DFT results

1. carbon substituting for oxygen near the interface of amorphous HfO$_{2}$ on amorphous InGaZnO$_{4}$, 6.1 angstroms inside the InGaZnO$_{4}$ (amorphous) from interface 1: DFT (r2SCAN) (remark: one site in one model; shallow levels aren't counted; includes a wider rearrangement of the stack) lowest-formation-energy charge state across the whole amorphous InGaZnO$_{4}$ band gap 6 e
2. gallium substituting for aluminum near the interface of amorphous Al$_{2}$O$_{3}$ on amorphous InGaZnO$_{4}$, z = 4.9 Å into a-Al$_{2}$O$_{3}$ (z = 0 at interface 2), bonding neighbors: 5 O: TASK (remark: one site in one model; shallow levels aren't counted) lowest-formation-energy charge state across the whole amorphous InGaZnO$_{4}$ band gap 0.00 e
3. substitutional nitrogen (N_O) with additional hydrogen near the a-SiO$_{2}$/a-InGaZnO$_{4}$ heterointerface, 1.3 angstroms inside the SiO$_{2}$ (amorphous) from interface 1: DFT (r2SCAN) (remark: one site in one model; shallow levels aren't counted) lowest-formation-energy charge state across the whole amorphous InGaZnO$_{4}$ band gap 0.00 e